Computed values

With r²SCAN, we obtain for La2RhCu3Ge4 (space group P-4m2) a calculated band gap of 0.0 eV.
With HSE06, we obtain for Mg4PdPtGe2 (space group P-6m2) a calculated band gap of 0.0 eV.
Calculations on Cs2AgMg2F7 (space group I4/mmm) with HSE06 yield a calculated band gap of 5.5 eV.
With HSE06, we obtain for Pd3Si2Sr (space group C2/m) a calculated band gap of 0.0 eV.
With r²SCAN, we obtain for Ca2IrCuAl (space group Imm2) a calculated band gap of 0.0 eV.
With HSE06, we obtain for Rb2PaMoO6 (space group I4/mmm) a calculated band gap of 1.7 eV.
Calculations on ordered Ba3As1.5P0.5 (space group P21/c) with HSE06 yield a calculated band gap of 1.3 eV.
With HSE06, we obtain for Ba2HfMnO6 (space group Fm-3m) a calculated band gap of 3.5 eV.
With r²SCAN, we obtain for Cd3InLa4 (space group R-3m) a calculated band gap of 0.0 eV.
Calculations on O4STe (space group C2/c) with r2SCAN+rVV10 yield a calculated band gap of 2.7 eV.
With HSE06, we obtain for O9P2Sr2Ti (space group Cc) a calculated band gap of 4.5 eV.
Calculations on InNa4O8Y3 (space group R-3m) with HSE06 yield a calculated band gap of 4.5 eV.
Calculations on O6PdSb2 (space group P-31m) with HSE06 yield a calculated band gap of 3.1 eV.
Calculations on Ac3Se2Tl (space group Immm) with HSE06 yield a calculated band gap of 0.0 eV.
With HSE06, we obtain for Hf2S3 (space group Cc) a calculated band gap of 0.0 eV.
With r2SCAN+rVV10, we obtain for CaCuLaSeTe2 (space group Cmcm) a calculated band gap of 0.9 eV.
Calculations on I3P2SbSr6 (space group C2/m) with r2SCAN+rVV10 yield a calculated band gap of 1.7 eV.
Calculations on Br10NiY6 (space group P-1) with HSE06 yield a calculated band gap of 0.8 eV.
With r2SCAN+U, we obtain for KO10V4 (space group Cmcm) a calculated band gap of 0.0 eV.
Calculations on La6NiSn2 (space group P-62m) with r²SCAN yield a calculated band gap of 0.0 eV.
With HSE06, we obtain for Se5Ta (space group Cmcm) a calculated band gap of 0.0 eV.
Calculations on C15H11ClO2 (space group P21) with r2SCAN+rVV10 yield a calculated band gap of 4.1 eV.
Calculations on CaIn6Pt3 (space group P21/m) with r²SCAN yield a calculated band gap of 0.0 eV.
Calculations on Co2GeNi (space group P4/mmm) with HSE06 yield a calculated band gap of 0.0 eV.
Calculations on Br4Re (space group C2/m) with HSE06 yield a calculated band gap of 1.7 eV.
With GW (G0W0@r2SCAN), we obtain for As4Ga2MgSn (space group I-42m) a calculated band gap of 1.3 eV.
Calculations on Ca2Ga7Rh (space group P-4m2) with r²SCAN yield a calculated band gap of 0.0 eV.
Calculations on Cl12GeRb4Rh (space group P4/mmm) with HSE06 yield a calculated band gap of 1.5 eV.
With HSE06, we obtain for CCaLa2Sn (space group P4/mmm) a calculated band gap of 0.0 eV.
Calculations on delafossite CuO2Sm with HSE06 (remark: 4f levels left out) yield a calculated band gap of 3.8 eV.
With HSE06, we obtain for Ba2IrNSe (space group P4/mmm) a calculated band gap of 0.0 eV.
With HSE06, we obtain for Cl6UY (space group R-3) a calculated band gap of 3.0 eV.